| compound | case | method | remark | result |
|---|---|---|---|---|
| the gas-phase dissociation SeMeCl → SeCl + CH3 | - | B2GP-PLYP-D3(BJ)//ωB97X-D3(BJ) | not checked against measurements | bond dissociation energy at 0 K 2.53 eV |
| reaction Ru(cymene)(chd)* → Ru(chd)* + cymene* on Ru(0001) precovered with 0.6 cymene per nm² | 1.59 nm² cell, chd: 1,3-cyclohexadiene, cymene: p-cymene | optB88-vdW//rev-vdW-DF2 | the same calculation in rev-vdW-DF2 missed its lab check on clean surfaces' barriers; the barrier may be too high, as the path starts above the reactants' lowest state | Ea from the adsorbed reactant 0.94 eV |